Calculated properties

- the reactant complex of the gas-phase reaction HfCp2Cl2 + Si(OH)(NH2)3 → Hf(OSi(NH2)3)CpCl2 + CpH, singlet; second reactant: a molecular model of a silanol on nitride; surface modeled: silicon nitride: PBE0-D3(BJ)//ωB97X-D3(BJ) (remark: not checked against measurements) enthalpy at 298 K relative to the separated reactants -38.6 kJ/mol
- product complex of the gas-phase ligand exchange Cu(Me-amd) + Si2H6 → CuH + CH3NC(CH3)N(CH3)SiH2SiH3, singlet; Me-amd: N,N'-dimethylacetamidinate: PW6B95-D3(BJ)//ωB97X-D3(BJ) (remark: not checked against measurements) enthalpy at 298 K relative to the separated reactants -142.9 kJ/mol
- intermediate of the gas-phase reaction Hf(MeCp)2(CH3)2 + HOSiH2OSiH2OH → Hf(OSiH2OSiH2OH)(MeCp)(CH3)2 + MeCpH, singlet, whose only reacting bonds are the old H-O and the new Hf-O and the new H-C; path: direct proton transfer from the second OH; second reactant: a molecular model of a pair of neighbouring silanols; surface modeled: silica; MeCpH: 1-methylcyclopentadiene: PBE0-D3(BJ)//ωB97X-D3(BJ) (remark: not checked against measurements) enthalpy at 298 K relative to the separated reactants -51.6 kJ/mol
- intermediate in the gas-phase ligand metathesis TaCl₅ + Al(C₂H₅)₃ → Ta(C₂H₅)Cl₄ + Al(C₂H₅)₂Cl, singlet, with both the old and the new bonds: r²SCAN-D4//ωB97X-D3(BJ) (remark: not checked against measurements) enthalpy at 298 K relative to the separated reactants -77.6 kJ/mol
- reactant complex of the gas-phase oxidative addition Ir(MeCp) + NH3 → IrH(MeCp)(NH2), triplet: r²SCAN-D4//ωB97X-D3(BJ) (remark: not checked against measurements; strong spin-orbit coupling is left out) enthalpy at 298 K relative to the separated reactants -155.8 kJ/mol
- prereaction complex for MoF₆(g) + Si(NH₂)(OSiH₃)₃(g) → Mo(NH₂)F₅(g) + SiF(OSiH₃)₃(g), singlet; second reactant: a molecular model of an amino group on oxide; surface modeled: silicon oxynitride: PW6B95-D3(BJ)//ωB97X-D3(BJ) (remark: not checked against measurements) enthalpy at 298 K relative to the separated reactants -54.3 kJ/mol
- entrance-channel complex of the gas-phase MoOCl₃ + BH₃ → MoH(BH₂O)Cl₃ addition, doublet: ωB97M-V//ωB97X-D3(BJ) (remark: not checked against measurements) enthalpy at 298 K relative to the separated reactants -98.3 kJ/mol
- reactant adduct in the vapor-phase ligand-exchange step NbBr₅ + AlH(CH₃)₂ → NbHBr₄ + Al(CH₃)₂Br, singlet: PBE0-D3(BJ)//ωB97X-D3(BJ) (remark: not checked against measurements) enthalpy at 298 K relative to the separated reactants -36.0 kJ/mol
- product complex of the gas-phase ligand exchange Sc(MeCp)3 + AlH3 → ScH(MeCp)2 + AlH2(MeCp), singlet: PW6B95-D3(BJ)//ωB97X-D3(BJ) (remark: not checked against measurements) enthalpy at 298 K relative to the separated reactants -143.2 kJ/mol
- product complex of the gas-phase reaction Hf(CH3)2Cp2 + SiH(OSiH3)3 → HfH(CH3)Cp2 + Si(CH3)(OSiH3)3, singlet; second reactant: a molecular model of a hydride; surface modeled: silica: r²SCAN-D4//ωB97X-D3(BJ) (remark: not checked against measurements) enthalpy at 298 K relative to the separated reactants -56.6 kJ/mol
- the product complex of the gas-phase ligand exchange TiBr4 + AlI3 → TiBr3I + AlBrI2, singlet: PW6B95-D3(BJ)//ωB97X-D3(BJ) (remark: not checked against measurements) enthalpy at 298 K relative to the separated reactants -58.4 kJ/mol
- MoCl₄···N₂H₄ precursor complex on the gas-phase oxidative-addition pathway to Mo(NH₂)₂Cl₄, triplet: PW6B95-D3(BJ)//ωB97X-D3(BJ) (remark: not checked against measurements) enthalpy at 298 K relative to the separated reactants -110.6 kJ/mol
- RhHCl₂···BH₂Cl product complex formed by gas-phase ligand exchange between RhCl₃ and BH₃, singlet: ωB97M-V//ωB97X-D3(BJ) (remark: not checked against measurements; a ground state's spin is unsure) enthalpy at 298 K relative to the separated reactants -233.4 kJ/mol
- the reactant complex of the gas-phase protolysis SiH2Cl2 + HN(CH3)2 → SiHCl2N(CH3)2 + H2, singlet: r²SCAN-D4//ωB97X-D3(BJ) (remark: not checked against measurements) enthalpy at 298 K relative to the separated reactants -36.7 kJ/mol
- the reactant complex of the gas-phase silylation AlH(CH3)2 + SiH2Cl2 → AlH(SiHCl2)(CH3) + CH4, singlet: PBE0-D3(BJ)//ωB97X-D3(BJ) (remark: not checked against measurements) enthalpy at 298 K relative to the separated reactants -36.4 kJ/mol
- CuCl···H₂O precursor complex on the gas-phase oxidative-addition pathway to CuH(OH)Cl, singlet: PBE0-D3(BJ)//ωB97X-D3(BJ) (remark: not checked against measurements) enthalpy at 298 K relative to the separated reactants -106.4 kJ/mol
- prereaction complex for Al(CH₃)₃(g) + SiF(OSiH₃)₃(g) → Al(CH₃)₂F(g) + Si(CH₃)(OSiH₃)₃(g), singlet; second reactant: a molecular model of a fluoride; surface modeled: silica: r²SCAN-D4//ωB97X-D3(BJ) (remark: not checked against measurements) enthalpy at 298 K relative to the separated reactants -50.9 kJ/mol
- the reactant complex of the gas-phase protolysis TiF4 + CH3OH → Ti(CH3O)F3 + HF, singlet: PW6B95-D3(BJ)//ωB97X-D3(BJ) (remark: not checked against measurements) enthalpy at 298 K relative to the separated reactants -56.5 kJ/mol
- the reactant complex of the gas-phase abstraction BBr3 + SiCl3 → BBr2 + SiBrCl3, doublet: ωB97M-V//ωB97X-D3(BJ) (remark: not checked against measurements) enthalpy at 298 K relative to the separated reactants -41.2 kJ/mol
- reactant adduct in the vapor-phase ligand-exchange step HfF₄ + Zn(C₂H₅)₂ → Hf(C₂H₅)F₃ + Zn(C₂H₅)F, singlet: r²SCAN-D4//ωB97X-D3(BJ) (remark: not checked against measurements) enthalpy at 298 K relative to the separated reactants -30.6 kJ/mol
- the reactant complex of the gas-phase ligand exchange Si(CH3)3(N(CH3)2) + BH3 → SiH(CH3)3 + BH2N(CH3)2, singlet: ωB97M-V//ωB97X-D3(BJ) (remark: not checked against measurements) enthalpy at 298 K relative to the separated reactants -141.6 kJ/mol
- product complex of the gas-phase protolysis Ru(EtCp)2 + HI → Ru(EtCp)I + EtCpH, singlet; EtCpH: 1-ethylcyclopentadiene: PW6B95-D3(BJ)//ωB97X-D3(BJ) (remark: not checked against measurements) enthalpy at 298 K relative to the separated reactants 4.2 kJ/mol
- intermediate of the gas-phase reaction WCl5 + Si(OCH3)(OSiH3)3 → W(OSi(OSiH3)3)Cl4 + CH3Cl, doublet, whose only reacting bonds are the old W-Cl and the new W-O; second reactant: a molecular model of a methoxy group; surface modeled: silica: PBE0-D3(BJ)//ωB97X-D3(BJ) (remark: not checked against measurements; strong spin-orbit coupling is left out) enthalpy at 298 K relative to the separated reactants 46.2 kJ/mol
- MoHCl₄···Al(CH₃)₂Cl product complex formed by gas-phase ligand exchange between MoCl₅ and AlH(CH₃)₂, doublet: r²SCAN-D4//ωB97X-D3(BJ) (remark: not checked against measurements) enthalpy at 298 K relative to the separated reactants -181.6 kJ/mol